Calculated properties

- ordered SnSi1.5Ge0.5C2 (space group No. 160), (11-20) surface plane, film thickness 5.1 Å: DFT-PBEsol work function 4.77 eV
- ordered TiGe0.5Si1.5 (space group No. 5), (100) surface plane, film thickness 4.2 Å: DFT-PBEsol work function 4.30 eV
- Zr2NbN3 (space group No. 71), (010) surface plane, film thickness 9.1 Å: DFT-PBE work function 2.48 eV
- RuIr (space group No. 166), (11-20) surface plane, film thickness 5.4 Å: DFT-PBEsol work function 4.88 eV
- C54 TiSi2 (space group Fddd), (010) surface, 10.2 Å film: DFT-PBE work function 4.61 eV [observed: TiSi2 (Fddd): work function = 4.1 eV]
- δ′-NbN (space group No. 194), (10-10) surface plane, film thickness 7.7 Å: DFT-PBE work function 3.56 eV [observed: NbN (phase not stated): work function = 3.92 eV]
- Au (space group Im-3m), (001) surface, 5.0 Å film: DFT (r2SCAN) work function 4.88 eV [observed: Au (fcc, Fm-3m): work function = 5.47 eV (single crystal, (001) face)]
- VNbN2 (space group No. 36), (110) surface plane, film thickness 11.8 Å: DFT-PBEsol work function 2.94 eV